DFT results

a-SiO2 at a surface coverage of 4.1 OH/nm², reaction O-H* + SiI4 → O-SiI3* + HI (first ligand exchange), A_cell = 1.45 nm²
functional: r2SCAN+rVV10
remark: one patch of a glass that a learned potential made; charges from the smooth valence density
effective Bader charge at the TS geometry of the Si atom taking part in the reaction: 1.88 e
effective Bader charge at the TS geometry of the I atom taking part in the reaction: -0.48 e

As vacancy near the interface of Al0.25Ga0.75As strained in-plane to the GaAs(001) lattice, z = 5.0 Å into Al0.25Ga0.75As, with z = 0 at interface 1, site surrounded by 1 Al and 3 Ga nearest neighbours
functional: HSE
remark: one site in one model; a metastable level; includes a wider rearrangement of the stack; not converged with the cell's size; this method missed its lab check; includes rebonding
trap energy E_T − E_v in GaAs band-edge reference, vertical transition -1 → -2: 1.58 eV
energy gained by relaxing the defect in charge state -2 from the geometry of charge state -1: 0.40 eV
trap energy E_T − E_v in GaAs band-edge reference, vertical transition -2 → -1: 0.73 eV
energy gained by relaxing the defect in charge state -1 from the geometry of charge state -2: 0.46 eV
mass-weighted distortion ΔQ (-1/-2): 11.1 amu^½ Å

gas-phase oxidative addition of GeH4 to Ir(acac)(CO)2 to give IrH(GeH3)(acac)(CO)2, acac: acetylacetonate
functional: PBE0-D3(BJ)//ωB97X-D3(BJ)
remark: the same calculation in ωB97M-V missed its lab check on activation energies
Δ‡H at 298 K (singlet PES, referenced to separated reactants): 63.4 kJ/mol

α-Al2O3 in #167, complex of C on the O site and Y on the Al site, minimum-energy configuration at every charge state
functional: HSE
remark: not checked against measurements
E(0/−1) - E_VBM: 3.93 eV
shift per unit pressure of the (0/-1) defect level measured from the valence band edge, E_T − E_V: 12 meV/GPa
pressure coefficient of E_C − ε(0/-1): 39 meV/GPa

Si in Fd-3m, interstitial F at the perfect screw dislocation, Burgers vector 1/2⟨110⟩, line along ⟨110⟩, core structure: glide set, reconstructed with a double period, one defect per 15.4 Å of line
functional: dielectric-dependent r2SCAN hybrid on r2SCAN geometries
remark: the same calculation in r2SCAN missed its lab check
E_b to the dislocation (q = +1, E_b > 0 attractive): 1.29 eV

monoclinic ZrO2 in #14, complex of Sr on the Zr site and Ta on the Zr site, charge -1, atom: O with 1 Ta at 1.95 Å, 1 Zr at 2.00 Å and 1 Sr at 2.29 Å, 2.0 Å from the defect
functional: HSE06 ΔSCF on r2SCAN geometries
remark: such values missed their lab check
O 1s core-level shift relative to the same site in the perfect crystal: -0.17 eV
O 1s BE shift referenced to the mean over O sites in the pristine host: -0.42 eV

zinc-blende ZnS(110), with one H2S for each top Zn, a third of them split into SH and H, band of the S-H stretch of SH bonded to Hf and Zn (2 modes per cell) at the reacting site after the step S-H* + HfCl4 → S-HfCl3* + HCl, 1.2 nm² cell
functional: rev-vdW-DF2
remark: the product may have lower forms
mean bond length ⟨r⟩ of the stretching bonds: 1.356 Å

initially bare rutile GeO2(110), after replacing 5.6 O per nm² by 2 Br each, reaction O(surface) + Br2(g) → 2 Br(surface) + 1/2 O2(g), 1.07 nm² cell
functional: HSE06//r2SCAN+rVV10
remark: not checked against measurements; a rebuilt layer, which a real surface needn't reach; sensitive to the slab's thickness
integral reaction energy at this coverage, averaged from zero coverage: 0.60 eV

antimony substituted on a Si site at the CSL interface between C54-type TiSi2(001) and bilayer graphene, coverage one atom per 0.59 nm², 1:4 matching of surface cells, rotation 0.1°, graphene strain -2.8% and -3.4%, lattice setting a ≤ b ≤ c
functional: RPBE+D4
remark: not checked against measurements; an idealized interface, with no sites tried inside the graphene
minimum segregation energy over all sites, relative to a substitutional site in bulk TiSi2 (negative if bound): -1.57 eV

Hf0.5Zr0.5O2 (monoclinic, P21/c), lattice-matched to the polar phase's (011) plane under +3% biaxial strain, own minimum-energy orientation, cation disorder from a single Hf16Zr16O64 SQS
functional: r2SCAN+rVV10
remark: not checked against measurements
ΔE relative to the polar Pca2_1 film: -20.0 meV per formula unit

one Cs atom on free-standing monolayer 1H-WSe2 with two neighbouring empty Se columns
functional: r2SCAN+rVV10
remark: this method missed its lab check
binding energy at the most stable site, relative to the free atom (positive = bound): 3.00 eV
energy at the penetration transition state, referenced to the free atom: 0.40 eV
energy relative to bulk Cs at its deepest site: -2.22 eV
transition-state energy of through-layer migration, bulk cesium as reference: 1.18 eV
energy change from an adatom on the pristine sheet to the most stable site: -1.54 eV
energy change from an adatom on the pristine sheet to the transition state for crossing the sheet: 1.86 eV

SnSSe on SnS2 with the Se plane at the interface (Se-Sn-S upward), AbC AbC stacking, registry given bottom first, anions in caps, strained to a shared lattice constant a
functional: optB86b-vdW
remark: not checked against measurements; sensitive to the choice of valence shells
interlayer separation measured between the facing planes of atoms: 2.973 Å

adsorbed SiHI2 on NiSi(111) (mixed Ni/Si termination, Cl precoverage 6.9 nm⁻²), slab cell with a surface area of 1.16 nm²
functional: rev-vdW-DF2
shortest adsorbate-surface Si-Si bond length: 2.38 Å
smallest bond length between Si of the adsorbate and Ni of the surface: 2.44 Å
smallest bond length between H of the adsorbate and Ni of the surface: 1.63 Å
adsorbate I–Si bond length: 2.46 Å
adsorbate Si–H bond length: 1.62 Å

Al(N(CH3)2)3* + CuCl* → Al(N(CH3)2)3Cl* + Cu* on the Al/Cu-terminated (101) surface of θ-CuAl2
functional: r2SCAN+rVV10//rev-vdW-DF2
remark: the same calculation in rev-vdW-DF2 missed its lab check; the surface itself rearranges
activation energy relative to the separately adsorbed reactants: 1.35 eV

Ti(CH3)Cl3 + CH3 → Ti(CH3)Cl2 + CH3Cl (abstraction, gas phase)
functional: transition-state theory with Eckart tunneling on PW6B95-D3(BJ)//ωB97X-D3(BJ)
remark: not checked against measurements
log10 of the high-pressure-limit rate constant (cm³ molecule⁻¹ s⁻¹) at 100 °C: -19.1
log10 of the high-pressure-limit rate constant (cm³ molecule⁻¹ s⁻¹) at 200 °C: -17.6
log10 of the high-pressure-limit rate constant (cm³ molecule⁻¹ s⁻¹) at 300 °C: -16.7
log10 of the high-pressure-limit rate constant (cm³ molecule⁻¹ s⁻¹) at 400 °C: -16.0

O-precovered Mo(110) (11.4 O per nm²) with adsorbed CH3C(O)CC(CH3)O, slab cell with a surface area of 1.75 nm²
functional: r2SCAN+rVV10//rev-vdW-DF2
remark: the same calculation in rev-vdW-DF2 missed its lab check on clean surfaces; the layer has a lower arrangement that the search missed
E_form (ref. CH4(g), H2O(g), H2(g)): 4.18 eV